Calculated properties

## adsorbed HCN on Si-terminated Mo3Si(110) carrying 11.8 pre-adsorbed N per nm², cell cross-section 1.35 nm^2
RPBE//rev-vdW-DF2 results
remark: the same calculation in rev-vdW-DF2 missed its lab check on clean surfaces; the surface itself rearranges; the layer rearranges into a higher form than its reference, and a lower one may exist; the layer has a lower arrangement that the search missed; may include a further rebuilding of the surface
energy of adsorption (negative = exothermic): -0.61 eV
adsorption energy relative to that on the clean surface (positive = destabilized): 0.06 eV

## 4H-SiC(0001) (top Si atoms each bonded to one H) after replacing 12.2 H/nm² with Br, 0.98 nm^2 surface supercell
RPBE//r²SCAN+rVV10 results
remark: a rebuilt layer, which a real surface needn't reach; on the hexagonally stacked one of this polytype's two terraces; r2SCAN+rVV10 missed its lab check on level shifts
ΔV_vac relative to the unmodified surface, referenced to the bulk-like potential in the slab interior: -0.06 eV

## elementary step CH3N(CH3)CHCH2* + * → N(CH3)2* + CH2CH* on Al-terminated NiAl(100)
r²SCAN+rVV10//rev-vdW-DF2 results
remark: not checked against measurements
reaction energy with each species adsorbed separately: -0.47 eV

## CoSi2 (cobalt disilicide) (space group Fm-3m), Cr hopping between interstitial positions
PBEsol on r²SCAN geometries results
remark: not checked against measurements
migration energy for three-dimensional diffusion: 3.23 eV
dissolution energy of Cr at the rate-limiting saddle point (reference: bulk chromium): 2.66 eV

## monoclinic ZrO2 (space group P21/c), La on Zr's site, charge +2, spin 3/2, about C1 symmetry, nucleus: Zr with 7 O at 2.01 to 2.35 Å, 7.51 Å from the atom with the most spin
r²SCAN on HSE06 geometries results
remark: a lower, rearranged state exists; the isotropic part is numerically unsure by about 3 MHz; the isotropic part lacks core polarization; in a test radical the isotropic part was over 25% off the all-electron value
isotropic component of the ⁹¹Zr hyperfine tensor: 3.80 MHz

## near-interface In_Hf in an a-HfO2/a-InGa3Zn2O8 stack, at a depth of 5.7 Å in amorphous HfO2 from interface 1, 7-fold coordinated by O
HISS results
remark: one site in one model; involves a charge at which the stack's own anions bond to each other; the same calculation in HSE06 missed its lab check
effective correlation energy U (negative for negative-U behavior), charge state 0: -1.18 eV

## m-HfO2(001) on a-SiO2, Hf atom (bonded to 6 O at 2.10 to 2.60 Å and 1 Hf at 3.56 Å; 1.8 Å from the defect's centre; 6.4 Å into the monoclinic HfO2 from the other interface) at an O vacancy (charge -2; 5.9 Å into the monoclinic HfO2 from the interface) in a stack
HSE06 ΔSCF results
remark: atoms' shifts narrowly missed their lab check; one small model of the interface; the frozen core made Hf's shifts 21% too large in test molecules
Hf 4f binding energy shift with respect to the same atom without the defect: -2.12 eV

## •N≡Ga3 dangling bond with an added F, near the interface of HfO2 on GaN(0001), 1.2 Å deep in GaN, interface 2, N-face (000-1) GaN/HfO2
r²SCAN results
remark: one site in one model; the site was built around H, so may be tight; a lower structure may be missing; the passivant also bonds to other atoms; not checked against measurements
detachment energy of fluorine as a free atom, with the charge state staying at 0: 2.38 eV

## diamond (carbon), complex of substitutional Al and a native C interstitial, charge -2, Cs symmetry, local vibrational mode: the 2nd highest of 5 found about its light atoms
r²SCAN results
remark: the defect has a further local mode, which wasn't calculated
harmonic vibrational frequency shift on substituting ¹³C for the defect's ¹²C: -32.6 cm^-1

## reaction of Co(acac)2 with SiCl4 in the gas phase to give Co(acac)Cl and SiCl3OC(CH3)(CHC(CH3)(O)), acac: acetylacetonate
r²SCAN-D4//ωB97X-D3(BJ) results
remark: not checked against measurements
enthalpy of TS 1 of 2 at 298 K relative to the separated reactants, quartet surface: 32.6 kJ mol⁻¹

## hydroxylated monoclinic HfO2 (-111) facet with 2.3 terminal OH and 2.3 μ-OH groups per nm², adsorbed product of the step O-Hf(NMe2)3* + O → O-Hf(NMe2)2(NMeCH2)* + OH (earlier: Hf(NMe2)4 binds at O-H and loses NMe2 as HNMe2), adsorbed at a surface density of 0.76 × 10¹⁴ per cm²
r²SCAN on r²SCAN+rVV10 geometries results
remark: the product may have lower forms
ΔE_vac (adsorbate-covered minus adsorbate-free surface): -0.59 eV

## PF2O* dissociation to PFO* + F* at the (0001) surface of cobalt
harmonic transition-state theory on optB88-vdW//rev-vdW-DF2 results
remark: the same calculation in rev-vdW-DF2 missed its lab check on barriers
log10 of the rate constant of the forward reaction in s⁻¹ at 200 °C: 3.4
log10 of the rate constant of the forward reaction in s⁻¹ at 300 °C: 5.2
log10 of the rate constant of the forward reaction in s⁻¹ at 400 °C: 6.4
log10 of the reverse reaction rate per site in s⁻¹ at unit coverages and 300 °C: 7.4

## W diffusion along the Σ7 (321)[-111] symmetric tilt grain boundary in fcc Rh
r²SCAN results
remark: this method missed its lab check
migration barrier of the W_Rh–V_Rh complex in the [-111] direction: 1.08 eV
migration barrier of the W_Rh–V_Rh complex in the [1-45] direction: 1.08 eV

## gaseous BMe2(acac), name: (acetylacetonato)dimethylborane
G0W0@ωB97X-D3(BJ)//ωB97X-D3(BJ) results
remark: not checked against measurements
EB of occupied level 25 (numbered from the HOMO, degenerate levels grouped): 32.9 eV

## clean Al(111), ordered monolayer of the carboxylic acid C3H6O2 (R-COOH → RCOO* + ½ H2, R = ethyl), surface density 4.15 molecules per nm², 2 in each cell
rev-vdW-DF2 results
mean number of surface anchoring bonds: 2 per molecule
average adsorbate–substrate bond length d(O–Al): 1.93 angstrom

## gaseous trifluoromethane (CHF3), F atom (bonded to C; one of 3 alike), isolated molecule
CCSD(T) with a fixed core hole on r²SCAN+rVV10 geometries results
chemical shift ΔEb of the fluorine 1s binding energy relative to fluorine bonded to hydrogen in HF vapour: 0.35 eV

## intermediate in the aqueous cleavage of the Si-C bond of Si(OH)-CH2 at a corner of the cage Si4(CH2)6, whose other corners bear H (a cluster model of SiC) by acid hydrolysis with H3O⁺, 3 further explicit waters, etchant at 1 mol/L, dissociative path; at this point: with the bond broken and nothing in its place
B3LYP-D4/C-PCM results
Si–C distance to the leaving group: 4.332 angstrom

## CH3CH(CH3)OH* → CH3CH(CH3)O* + H* step on the (0001) facet of Ru precovered with 1.3 COD per nm², 1.59 nm² cell, cod: 1,5-cyclooctadiene
harmonic transition-state theory on r²SCAN+rVV10//rev-vdW-DF2 results
remark: the same calculation in rev-vdW-DF2 missed its lab check on clean surfaces' barriers; any barrier to entering the layer is left out; may be too fast, as any rise to the separated fragments isn't counted
base-10 logarithm of the reaction probability per incident gas molecule at 300 °C, if not blocked by the layer: -0.1

## FE Hf0.5Zr0.5O2(111) (Pca2_1) between (111)-oriented platinum plates with no voltage across them, 6 cation planes thick, ordered alloy, fcc Pt strained to fit the film, abrupt single-domain model, polarization counted from cubic fluorite, polarized from bottom to top, with one O vacancy just above cation plane 1 from the bottom (by its place in the cubic fluorite), on a site that is threefold in the bulk, one per 45 Å², neutral cell
r²SCAN+rVV10 results
remark: not checked against measurements; an electrode reconstructed; the vacancy moved to another sort of site, and these values are for that one
distance between the vacant site and its nearest Zr neighbour in the relaxed structure: 1.96 angstrom
distance between the vacant site and its nearest Pt neighbour in the relaxed structure: 1.55 angstrom
distance between the vacant site and its nearest O neighbour in the relaxed structure: 2.17 angstrom
distance between the vacant site and its nearest Hf neighbour in the relaxed structure: 2.26 angstrom

## α-cristobalite SiO2(101) with 4.9 single silanols per nm², reaction O-SiH(NMe2)2* + NH3 → O-Si(NH2)(NMe2)2* + H2 (co-reactant's ligand exchange; following O-H* + SiH(NMe2)3 → O-SiH(NMe2)2* + HNMe2; the grafted Si is bonded to one O of the surface), 1.63 nm² cell
transition-state theory on RPBE//r²SCAN+rVV10 results
remark: r2SCAN+rVV10 missed its lab check on barriers; a higher saddle may lie on the way
log10 surface reaction rate constant (s⁻¹, from the adsorbed state, 300 °C): -4.0
log10 surface reaction rate constant (s⁻¹, from the adsorbed state, 400 °C): -1.8

## galena (PbS) (space group Fm-3m), Rh on Pb's site
G0W0 from r²SCAN + r²SCAN+rVV10 relaxation energies results
remark: spin-orbit coupling matters here, and is left out; less sure for a partly filled d or f shell; a charge may not be stable; not converged with the cell's size; not checked against measurements
charge-state transition level (2−/3−) referenced to the VBM: 0.99 eV

## h-boron nitride, B vacancy, total spin moment of 1 μB in the -2 charge state and 0 μB in the -3 charge state, with a metastable structure in the -3 charge state
DD-r²SCAN results
remark: an unsure charge correction; such values missed their lab check
vertical optical emission energy, conduction band to defect, charge -2 before capture: 0.58 eV
optical ionization energy (vertical) for electron detrapping from charge -3: 1.79 eV
vertical transition energy for radiative hole capture, initial charge state -3: 4.95 eV
Franck-Condon photoionization energy for hole release from charge -2: 6.15 eV

## Si-O bond-breaking step for hydridosilsesquioxane (cluster model SiH(OSiH3)2-OSiH3) reacting with HF2⁻ in water, 3 added explicit waters, c(etchant) = 1 mol/L, along the associative path
ωB97M-V/C-PCM//B3LYP-D4 results
remark: this method missed its lab check; no saddle was found, so a constrained structure stands in for it
ΔG‡(TS1) vs. separated reactants (Si–F formation, 25 °C): 45.7 kJ mol⁻¹

## low-density a-InGaZnO4 (ρ = 5.24 g/cm³), In atom (bonded to 6 O; 3.35 Å from the defect) at an O vacancy holding one H (charge -1; as H on metal; the missing O was bonded to 2 In and 1 Zn; nearest metals In at 1.5 Å, In at 1.8 Å, Zn at 2.1 Å, Ga at 3.3 Å and Zn at 3.5 Å)
r²SCAN results
remark: such values missed their lab check, which had only other elements; a learned potential made the glass; it may ionize in a larger cell; metals trap two of the electrons, and in HSE06 such forms are almost never as stable as charge +1
¹¹⁵In quadrupolar coupling constant C_Q: -115 MHz
EFG asymmetry parameter η: 0.12

## CaMgSi2O6 (amorphous), reaction Si-O + NH3 → Si-NH2 + H-O of one molecule with one Si-O bond, single typical site, bond length 1.68 Å, target Si coordination: 4 O, leaving O coordination: 2 Si and 1 Ca, angles to the bond at O: 89°, 124°
r²SCAN+rVV10 results
remark: a learned potential made the glass; other bonds change too; the highest of 2 saddles; rough, as the saddle's unstable mode wasn't resolved; includes a lasting rearrangement of the glass
ZPE correction to the barrier measured from the separated reactants (free gas and empty glass): 0.14 eV

## aqueous conversion of [Hf(C3H4O3)(OH)4]²⁻ (distorted octahedral, singlet, ligand bound by 1 alcohol O and 1 carboxyl O) to [Hf(C3H5O3)(OH)5]²⁻ (octahedral, singlet, ligand bound by 1 carboxyl O, protonated at alcohol O), balanced by liquid water; ligand, in any protonation state: L-lactate
ωB97M-V/SMD//B3LYP-D4 with no outer waters results
remark: not checked against measurements
standard Gibbs energy difference (products − reactants) at 25 °C: 29.5 kJ mol⁻¹

## sinoite (disilicon dinitride oxide), Co substituting for Si, charge -2, spin 3/2, about C1 symmetry, nucleus: O with 1 Si at 1.56 Å and 1 Co at 1.87 Å, 1.87 Å from the atom with the most spin
HSE results
oxygen-17 hyperfine interaction tensor eigenvalue closest to zero: -12.2 MHz
¹⁷O A-tensor eigenvalue of intermediate magnitude: -12.9 MHz
oxygen-17 hyperfine interaction tensor eigenvalue farthest from zero: -18.5 MHz
core-polarisation term of the isotropic ¹⁷O HFCC: 2.76 MHz

## metathesis reaction RuCl4 + GeH4 → RuHCl3 + GeH3Cl in the gas phase
transition-state theory with Eckart tunneling on r²SCAN-D4//ωB97X-D3(BJ) results
remark: not checked against measurements; a ground state's spin is unsure; spin-contaminated
log₁₀[k∞(100 °C)/(cm³ molec⁻¹ s⁻¹)]: -19.6
log₁₀[k∞(200 °C)/(cm³ molec⁻¹ s⁻¹)]: -18.2
log₁₀[k∞(300 °C)/(cm³ molec⁻¹ s⁻¹)]: -17.2
log₁₀[k∞(400 °C)/(cm³ molec⁻¹ s⁻¹)]: -16.5

## Te_S/V_S complex (vacancy on the opposite side of the layer) in free-standing monolayer 2H-WS2
dielectric-dependent range-separated hybrid r²SCAN results
remark: such values missed their lab check
charge-state transition level (0/−) referenced to the VBM: 2.29 eV
charge-state transition level (0/−) under the CBM: 0.64 eV
absolute (0/-1) transition level (vacuum level = 0): -4.14 eV

## wurtzite aluminum nitride (space group P6_3mc), complex of Be substituting for Al and Zn substituting for Al, charge +1, spin 3/2, about Cs symmetry, nucleus: N with 1 Be at 1.77 Å, 2 Al at 1.92 Å and 1 Zn at 2.17 Å, 3.11 Å from the atom with the most spin
HSE results
remark: a lower, rearranged state exists; a state with opposed spins is lower; the ground state is unsure
isotropic hyperfine parameter A_iso of ¹⁴N: 5.59 MHz
¹⁴N anisotropic hyperfine constant b (A∥ = a + 2b): 9.72 MHz
¹⁴N NQCC: 5.66 MHz
EFG asymmetry parameter η: 0.14
net spin within the atom's Voronoi cell: 0.649 electrons
integrated s spin density inside the atomic PAW sphere: 0.014 electrons

## β-silicon nitride, complex of C substituting for Si and Ti substituting for Si, charge -3, spin 1/2, about C1 symmetry, nucleus: N with 2 Si at 1.67 Å and 1 Ti at 2.04 Å, 2.04 Å from the atom with the most spin
HSE results
integrated p spin density inside the atomic PAW sphere: -0.006 electrons

## zinc-blende ZnS, He interstitial defect, in the energetically most favorable arrangement on its migration route
HSE results
remark: not checked against measurements
Ω_rel at q = 0: 4.5 Å3